{"compound": "single Rh adatom at a B-type step on Rh(111) with W in every other edge site", "method": "transition-state theory on RPBE with PBEsol's prefactor", "remark": "the same calculation in r2SCAN+rVV10 missed its lab check on barriers; the added element's arrangement is assumed", "hop frequency per pathway for crossing the descending step at 25 °C [s⁻¹]": 8.3e+07, "hop frequency per pathway for crossing the descending step at 100 °C [s⁻¹]": 6.2e+08, "hop frequency per pathway for crossing the descending step at 250 °C [s⁻¹]": 6.2e+09, "hop frequency per pathway for crossing the descending step at 400 °C [s⁻¹]": 2.2e+10}
{"compound": "one adsorbed Cu atom at a step along the close-packed direction of Cu(100) with an alternating Cu–Ta edge", "method": "transition-state theory on PBEsol", "remark": "the same calculation in r2SCAN+rVV10 missed its lab check on barriers; the added element's arrangement is assumed", "hop frequency per pathway for crossing the descending step at 25 °C [s⁻¹]": 15, "hop frequency per pathway for crossing the descending step at 100 °C [s⁻¹]": 2900, "hop frequency per pathway for crossing the descending step at 250 °C [s⁻¹]": 1.2e+06, "hop frequency per pathway for crossing the descending step at 400 °C [s⁻¹]": 3.4e+07}
{"compound": "single Ir adatom at a B-type step on Ir(111) with Zn in every other edge site", "method": "transition-state theory on PBEsol with r2SCAN+rVV10's prefactor", "remark": "the same calculation in r2SCAN+rVV10 missed its lab check on barriers; the adatom is metastable, as it's lower once it enters or rearranges the surface; the added element's arrangement is assumed", "hop frequency per pathway for crossing the descending step at 25 °C [s⁻¹]": 1.4e-08, "hop frequency per pathway for crossing the descending step at 100 °C [s⁻¹]": 0.00016, "hop frequency per pathway for crossing the descending step at 250 °C [s⁻¹]": 6.4, "hop frequency per pathway for crossing the descending step at 400 °C [s⁻¹]": 2300}
{"compound": "Cu monomer at a close-packed step on Mo(110)", "method": "transition-state theory on PBEsol with r2SCAN+rVV10's prefactor", "remark": "the same calculation in r2SCAN+rVV10 missed its lab check on barriers", "hop frequency per pathway for crossing the descending step at 25 °C [s⁻¹]": 400, "hop frequency per pathway for crossing the descending step at 100 °C [s⁻¹]": 33000, "hop frequency per pathway for crossing the descending step at 250 °C [s⁻¹]": 5e+06, "hop frequency per pathway for crossing the descending step at 400 °C [s⁻¹]": 8e+07}